| Crystal | Space group | Functional | Electron effective mass m* [m₀] |
|---|---|---|---|
| tetragonal Sn4PbTe5 | I4 | HISS | 0.13 |
| orthorhombic Fr2Rb6Te3Se | Fmm2 | MS0 | 0.33 |
| cubic IrPTe | P213 | TASK | 0.73 |
| monoclinic K4AuHCl2 | P2/m | PBEsol+D3 | 0.52 |